Calculated properties

DD-PBE0 on HSE06 geometries predicts that a Hf–vacancy defect pair ($\mathrm{Hf_{Al}}$–$\mathrm{V_{Al}}$) in sapphire (Al$_{2}$O$_{3}$) (0 charge state, S = 1, near-C1 symmetry) has a total spin-up minus spin-down population of the Al atoms of -0.03 electrons, a total spin-up minus spin-down population of the Hf atoms of 0.00 electrons and a total spin-up minus spin-down population of the O atoms of 2.03 electrons.
PBEsol ΔSCF on HSE06 geometries predicts that an O atom (bonded to 2 Hf at 1.92 to 1.95 Å with an angle of 131°; 5.0 Å from the defect's centre; 0.2 Å into the monoclinic HfO2 from the interface) at interstitial H (charge -1; 1.5 Å into the amorphous SiO2 from the interface) in a stack of m-HfO$_{2}$(001) on a-SiO$_{2}$ (remark: atoms' shifts narrowly missed their lab check; one small model of the interface; atoms move off their sites) has a shift in the oxygen 1s binding energy from its average in the interior of the monoclinic HfO$_{2}$ in the structure without the defect of -1.34 eV, an initial-state O 1s binding-energy shift with respect to the mean peak position inside the monoclinic HfO$_{2}$ without the defect of -1.43 eV and a core-hole screening contribution to the O 1s binding energy shift, referenced to the average over interior sites of defect-free m-HfO$_{2}$ of 0.09 eV.
rev-vdW-DF2//r²SCAN+rVV10 predicts that the removal of one surface atom as ZrF4(g) on 7.5 HF/nm² adsorbed on hydroxylated monoclinic ZrO$_{2}$(001) with an initial bridging-OH coverage of 7.5 nm⁻² (1.07 nm^2 surface supercell) (remark: not checked against measurements; a rebuilt layer, which a real surface needn't reach; an upper bound) has a ΔE$_{removal}$ at the most favorable site found, with any ligands drawn from the surface of 4.71 eV.
ωB97M-V/C-PCM//B3LYP-D4 with no outer waters predicts that the ligand substitution [Fe(CH$_{2}$N$_{5}$)(H$_{2}$O)$_{5}$]⁺ + CH$_{2}$N$_{5}$⁻ → [Fe(CH$_{2}$N$_{5}$)$_{2}$(H$_{2}$O)$_{4}$] + H$_{2}$O in aqueous solution (ligand, in any protonation state: 5-aminotetrazolate) (remark: the same calculation in ωB97M-V/SMD missed its lab check) has a log₁₀ K$_{bind}$ (25 °C) of 6.3.
hybrid DFT (HSE06) predicts that Ta substituting for Al in 2H-AlN (charge 0, spin 1, about C3v symmetry, nucleus: Ta with 5 N at 2.04 to 2.65 Å, part of the defect and with the most spin) (remark: transition-metal guests' couplings missed their lab check; the orbital term is left out, and may be large; the isotropic part lacks core polarization; in a test radical the isotropic part was over 25% off the all-electron value) has a ¹⁸¹Ta anisotropic hyperfine parameter b (A∥ = a + 2b) of 24.8 MHz.
r²SCAN+rVV10 gives the reaction Ge-H* + Ta(NMe2)5 → Ge-NMe2* + TaH(NMe2)4 (ligand's swap with surface hydrogen) on 2×1-reconstructed Ge(100) with each dimer atom terminated by one H (periodic surface cell, 1.28 nm²) a Ge-N internuclear distance across the new bond in the optimized product structure of 1.86 Å.
DFT (r2SCAN) predicts that a Ga atom (bonded to 4 O; 3.35 Å from the defect) at interstitial H (charge +1; as a hydroxyl; nearest metals Ga at 2.3 Å, Zn at 2.4 Å, Zn at 2.4 Å, Ga at 2.7 Å and Zn at 2.7 Å) in amorphous In-Ga-Zn oxide (In:Ga:Zn = 1:3:2) (remark: such values missed their lab check; a learned potential made the glass) has a ⁷¹Ga NMR quadrupolar coupling parameter C_Q of 13.6 MHz and an EFG asymmetry parameter η of 0.54.
r²SCAN+rVV10//rev-vdW-DF2 gives the reaction Ir(acac)3* → Ir(acac)2* + acac* on Ir(111) precovered with 11.2 Al per nm² (1.61 nm² cell, acac: acetylacetonate) (remark: the same calculation in rev-vdW-DF2 missed its lab check on clean surfaces' barriers; the surface itself rearranges; the layer rearranges into a higher form than its reference, and a lower one may exist; the search may have missed a lower arrangement of the layer; the clean surface was searched harder than the layer; DFT didn't follow the whole path; the clean surface's value is doubtful; it binds differently on the clean surface) a transition-state energy relative to that on the clean surface, both referenced to the gas phase of -2.17 eV.
PBEsol on HSE06 geometries predicts that Al on In's site with added H (charge +1; 6.9 Å into the amorphous In3GaZn2O8 from the interface; nearest its centre are O at 1.0 Å, Al at 1.4 Å and H at 1.4 Å) in a stack of amorphous In$_{3}$GaZn$_{2}$O$_{8}$ with an amorphous Al$_{2}$O$_{3}$ overlayer (remark: atoms' shifts narrowly missed their lab check; one small model of the interface) has an initial-state O 1s BE with the defect minus that without it, for one atom 1.0 Å from the defect center of 1.06 eV, an initial-state O 1s BE with the defect minus that without it, for one atom 2.0 Å from the defect center of 0.12 eV, a defect-induced initial-state O 1s binding-energy shift for one atom 2.4 Å from the defect center (lower-valued of 2 site types at that distance) of -0.02 eV, an initial-state O 1s core-electron binding energy shift (ΔCEBE) induced by the defect on one atom lying 2.4 Å from its centre, the higher in value of 2 classes at that radius of 0.20 eV, an initial-state O 1s BE with the defect minus that without it, for one atom 2.5 Å from the defect center of -0.09 eV and an initial-state In 3d BE with the defect minus that without it, for one atom 2.7 Å from the defect center of 0.46 eV.
r²SCAN+rVV10 predicts that (0001)-oriented wurtzite Ga$_{0.67}$Sc$_{0.33}$N between short-circuited titanium-terminated TiC(111) electrodes (single-domain film of 8 cation layers, zigzag-chain ordering of the minority cation, NaCl-type TiC coherently strained to the film) (remark: not checked against measurements) has a lower principal value of the electrode's lattice-mismatch strain when fitted to the film (positive if stretched) of -6.3 % and a major principal strain imposed on the electrode to fit the film (positive in tension) of -6.3 %.
DFT (r2SCAN) predicts that KTaO3 (Pm-3m) (cubic perovskite structure, in tension along [110], other stresses relaxed) (remark: run without spin, though a magnetic state lies lower at the highest stress; past the first instability in r2SCAN) has a lateral strain ε$_{lat}$ normal to the plane containing the load axis and [001] at 1% longitudinal tensile strain of -0.4 %, a lateral strain ε$_{lat}$ normal to the plane containing the load axis and [001] at 2.5% longitudinal tensile strain of -1.0 %, a lateral strain ε$_{lat}$ normal to the plane containing the load axis and [001] at 5% longitudinal tensile strain of -1.9 %, a lateral strain ε$_{lat}$ normal to the plane containing the load axis and [001] at 7.5% longitudinal tensile strain of -2.7 %, a lateral strain ε$_{lat}$ normal to the plane containing the load axis and [001] at 10% longitudinal tensile strain of -3.3 % and a lateral strain ε$_{lat}$ normal to the plane containing the load axis and [001] at 12.5% longitudinal tensile strain of -3.8 %.
hybrid DFT (HSE06) predicts that C on N's site with added H near the interface of Si3N4 on the polar faces of GaN (3.9 Å inside GaN from interface 1, Si$_{3}$N$_{4}$/GaN on the (0001) Ga face) (remark: one site in one model) has a net spin moment of the cell at charge 0 of 0.00 Bohr magnetons.
rev-vdW-DF2 gives the band of the C-H stretch of CH2 bonded to Al and C (the higher in wavenumber of 2 such; one mode per cell) at the reacting site after the step O-H* + AlEt3 → O-AlEt2* + C2H6 on ($\bar{1}$11) facet of monoclinic HfO$_{2}$ hydroxylated to 2.3 terminal and 2.3 bridging OH sites per nm² (supercell cross-section 1.3 nm²) (remark: such values missed their lab check in r2SCAN+rVV10; the product may have lower forms) a harmonic vibrational frequency of 2912 1/cm.
RPBE on rescaled r²SCAN geometries gives a free-standing (100) nanofilm (thickness 0.72 nm) of AlNb$_{3}$ (Pm$\bar{3}$n, No. 223) (5 atomic layers thick, Al/Nb-terminated on both sides, at 300 K, current parallel to the better-conducting in-plane <100> axis) (remark: not checked against measurements; functionals differ widely on its moments) a Sharvin conductance per unit width of 5.95 G₀/nm, a Sharvin conductance per unit area of 0.639 ×10¹⁵ S/m², a specific ballistic conductance (G/A) divided by its bulk value of 0.666 and a conductivity ratio σ/σ$_{bulk}$ assuming equal, constant relaxation times of 0.766.
harmonic transition-state theory on RPBE//rev-vdW-DF2 gives Al(CH$_{3}$)$_{3}$Cl_ads + CoCl_ads → Al(CH$_{3}$)$_{2}$Cl_ads + Co(CH$_{3}$)Cl_ads over Co(0001) (remark: a bond is so stretched that an adsorbate may be little more than its pieces; the barrier may be far too high, as the path may not begin at the reactant's lowest pose; only an estimate, as no saddle converged; a reactant or product has no intact minimum) a log10 of the forward rate coefficient in s⁻¹ per surface site at 200 °C, for unit coverages of the reactants of 4.5, a log10 of the forward rate coefficient in s⁻¹ per surface site at 300 °C, for unit coverages of the reactants of 6.0 and a log10 of the forward rate coefficient in s⁻¹ per surface site at 400 °C, for unit coverages of the reactants of 7.0.
PBEsol ΔSCF on HSE06 geometries predicts that a Si atom (bonded to 3 O at 1.63 to 1.71 Å; 1.5 Å from the defect's centre; 1.1 Å into the amorphous SiO2 from the SiO2/HfO2 interface nearest the channel's upper face) at an O vacancy (charge 0; 0.6 Å into the amorphous SiO2 from the SiO2/HfO2 interface nearest the channel's upper face) in a stack of HfO$_{2}$/SiO$_{2}$ (IL)/Si(110) (remark: atoms' shifts narrowly missed their lab check; one small model of the interface; the frozen core made Si's shifts 12% too large in test molecules; includes this model's interface dipole) has a Si 2p XPS chemical shift from the mean binding energy inside the defect-free silicon of 1.84 eV, an initial-state part of ΔE$_{B}$(Si 2p) w.r.t. the mean E$_{B}$ of interior sites in the Si with the defect absent of 0.50 eV and a Si 2p BE shift due to core-hole screening, relative to the mean line inside the Si in the absence of the defect of 1.34 eV.
DFT (PBEsol) predicts that the band of the Hf-Cl stretch of Cl bonded to Hf (one mode per cell) at the reacting site after the step O-HfCl3* + H2O → O-HfCl2(OH)* + HCl (earlier: HfCl4 binds at O-H and loses Cl as HCl) on alpha-cristobalite SiO$_{2}$ (101) surface carrying 4.9 × 10¹⁴ single silanols/cm² (supercell cross-section 1.6 nm²) (remark: not checked against measurements; the product may have lower forms; less sure, as it couples to atoms that were held; rough, from few k-points) has an infrared band strength per cell, summed over the two in-plane axes of 17 km/mol.
rev-vdW-DF2 gives dissociation of adsorbed CNH into CN* and H* on Al-terminated ZrAl$_{3}$(110) (D0₂₃ structure) a N–H distance in the transition state, breaking bond of 1.65 Å, a magnitude of the imaginary frequency at the transition state in the rigid-slab approximation of 965 1/cm, a net Bader charge on the adsorbate in the activated complex of -2.49 e and a ZPE difference between transition state and initial state of -0.21 eV.
hybrid DFT (HSE06) gives a Sn–Zn defect pair ($\mathrm{Sn_{In}}$–$\mathrm{Zn_{Ga}}$) in GaInO$_{4}$Zn (P2/m, No. 10) (cation-ordered model, 6-fold O-coordinated In site, mean neighbour distance 2.19 Å, spin moment 1 μB at charge +1 and 0 μB at charge 0) (remark: such barriers missed their lab check, and real ones can be far lower) a classical activation energy for electron capture at charge +1, from the CC diagram of 0.47 eV.
LC-ωPBE gives the Si_2Ge≡Si• center near the nitrided SiO$_{2}$/Si$_{0.75}$Ge$_{0.25}$(110) interface (Si$_{0.75}$Ge$_{0.25}$ strained to match Si) (0.9 Å into the Si0.75Ge0.25 from interface 2, total charge 0, reaction: Si• + H2 → Si-H + H) (remark: one path at one site in one model; the same calculation in HSE06 missed its lab check) a reaction energy referenced to isolated reactants, with the products fully separated of 0.96 eV.
transition-state theory on r²SCAN+rVV10 predicts that the reaction Si-O + NH3 → Si-NH2 + H-O of one molecule with one Si-O bond in amorphous ZrSiO4 (at one 1.67 Å bond picked for a low transition state, with the attacked Si bonded to 4 O, and the leaving O to 1 Si and 2 Zr at angles of 98° and 105° to the bond) (remark: not checked against measurements; a learned potential made the glass; other bonds change too; the search is unsure in glasses with a metal; a higher saddle may lie on the way; no tunnelling or back reaction) has a reaction rate per bond at 400 °C in equilibrium with a gas reservoir at 1 bar (log10 of the value in s⁻¹) of 4.2 and a reaction rate per bond at 900 °C in equilibrium with a gas reservoir at 1 bar (log10 of the value in s⁻¹) of 4.5.
DD-PBE0 on HSE06 geometries predicts that a Si–W defect pair ($\mathrm{Si_{Hf}}$–$\mathrm{W_{Hf}}$) in ordered Hf$_{0.5}$Zr$_{0.5}$O$_{2}$ (Pc, No. 7) (polar orthorhombic phase, Hf and Zr in alternate (001) planes, charge -1, spin 3/2, about C1 symmetry, nucleus: O with 1 Zr at 2.09 Å, 1 W at 2.13 Å and 1 Hf at 2.14 Å, 2.13 Å from the atom with the most spin) has a Fermi contact hyperfine coupling a$_{iso}$ of ¹⁷O of 1.75 MHz, a ¹⁷O anisotropic HFCC A$_{aniso}$ (A∥ = A$_{iso}$ + 2A_aniso) of 1.68 MHz and a site spin magnetisation (Voronoi-cell integration) of 0.100 electrons.
r²SCAN on r²SCAN+rVV10 geometries predicts that a surface O atom (bonded to 2 Ta, and to Ti of the adsorbate; 1.8 Å below the adsorbate-free surface's top heavy atom) beside the adsorbed product of the step O-H* + Ti(OiPr)4 → O-Ti(OiPr)3* + iPrOH on amorphous Ta$_{2}$O$_{5}$ bearing 4.7 OH groups per square nanometer (0.79 nm⁻² coverage) (remark: one small patch, and a learned potential made the glass; the surface is metastable, as it has a lower form; the product may have lower forms) has an atoms-in-molecules (AIM) charge on O in the ground state of -1.25 e and a Bader charge on core-ionised O, counting the hole's positive charge of -0.78 e.
DFT (r2SCAN) predicts that an O atom (bonded to 4 Zn; 3.86 Å from the defect) at an O vacancy holding one H (charge -1; as H on metal; the missing O was bonded to 1 In and 3 Zn; nearest metals Zn at 1.3 Å, In at 2.0 Å, Zn at 2.1 Å, Zn at 2.3 Å and Zn at 3.1 Å) in amorphous In-Zn oxide (In:Zn = 1:3) (remark: such values missed their lab check; a learned potential made the glass; it may ionize in a larger cell; metals trap two of the electrons, and in HSE06 such forms are almost never as stable as charge +1) has a C_Q (e²qQ/h) of ¹⁷O of 2.22 MHz and an EFG asymmetry parameter η of 0.14.
DFT (r2SCAN) predicts that Be-Si co-doped wurtzite GaN with 8.33% Be and 8.33% Si on the cation sites (fully relaxed, one Ga$_{40}$Be$_{4}$Si$_{4}$N$_{48}$ SQS, uniform switching through the layered hexagonal (P6_3/mmc) structure) (remark: the same calculation in r2SCAN+rVV10 missed its lab check; real films switch at far lower fields) has an ideal coercive field from the steepest point of the switching energy profile, forward of 37.5 MV/cm and an E$_{c}$,int from the path's maximum slope, backward direction of 37.2 MV/cm.
LAK with a full core hole on r²SCAN geometries gives an O atom (neighbours Ga at 1.89 Å (which has 5 O), In at 2.27 Å (5 O), In at 2.28 Å (6 O), In at 2.34 Å (7 O)) in amorphous In-Ga-Zn-O (In:Ga:Zn = 4:1:1) (defect-free, melt-quenched sample 6, broadened by 1 eV, energy scale aligned to the experimental peak of ZnO) (remark: not checked against measurements; a learned potential made the glass) a cross section at the 1st of 2 maxima in the O K-edge NEXAFS spectrum of 1.10 Mb and a σ$_{peak}$ (O K-edge, 2nd of 2 peaks) of 0.80 Mb.
hybrid DFT (HSE06) gives interstitial Cl in amorphous In-Ga-Zn oxide (In:Ga:Zn = 1:3:6) (remark: a learned potential made the glass; not checked against measurements; a lower hop is often missed; one hop doesn't show how mobile it is) a σ(E$_{m}$,min) over sites, Cl single hop, q = -1 of 0.28 eV.
LAK + Landauer transport predicts that the bcc Mo Σ3(110) twist GB with Sc solute (substitutional at Mo site, 1.19 solute atoms/nm²) (remark: the same calculation in r2SCAN missed its lab check on pure metals' clean boundaries; the solute hardly binds there; the solute's site lies off the boundary plane; the solute changed the boundary's structure; may not be converged) has a solute contribution to the specific grain boundary resistance of 0.133 fΩ m², an AR of 0.925 fΩ m², an average reflection probability R of 50.7 % and a Landauer conductance divided by cross-sectional area of 0.5482 ×10¹⁵ S/m².
LAK on r²SCAN geometries gives an In atom (bonded to 5 O; to 6 O without the defect; 2.46 Å from the defect) at interstitial H (charge -1; as H on metal; nearest metals In at 1.8 Å, Ga at 1.9 Å, In at 2.5 Å, Zn at 2.6 Å and In at 3.2 Å) in amorphous In-Ga-Zn-O (In:Ga:Zn = 2:3:1) (remark: such values missed their lab check, which had only other elements; a learned potential made the glass; usually not the lowest form at this charge) a ¹¹⁵In quadrupole coupling C_Q (eQV_zz/h) of -66 MHz.
DFT (r2SCAN) predicts that an extra Hf atom in amorphous Si3N4 (charge +1, Fermi level at mid-gap, mean over cells' lowest sites) (remark: not checked against measurements; a learned potential made the glass; the guest binds to a flaw of the glass in some cells; charge or spin leaves the guest in some cells) has an insertion energy relative to bulk Hf of 0.01 eV and an E$_{sol}$ (ref. free Hf atom) of -6.36 eV.
DFT (r2SCAN) gives an extra O atom in amorphous W4N (in one cell, at the most stable site, with nearby atoms W 1.99, W 2.02, W 2.08, W 2.11 Å away) (remark: a most stable site has a host atom moved to another place, and a lower one may have been missed; a learned potential made the glass) a Bader charge Q$_{B}$ of oxygen of -1.23 e, an approximate V̄_O per atom of 7.9 Å³ and a maximum atomic displacement in the host (occurring for N) of 4.03 Å.
r²SCAN on r²SCAN+rVV10 geometries gives a free-standing (100) film of 8 cation layers cut from rock salt (Fm-3m) ZnO (2×2 cell, with 2 H2O taken up on each face per 36 Å² cell) (remark: not checked against measurements) an E − E(bulk P63mc wurtzite + free H$_{2}$O) at 0 K of 236.6 meV per cation and a parent bulk energy referenced to wurtzite (P63mc) of 203.3 meV per cation.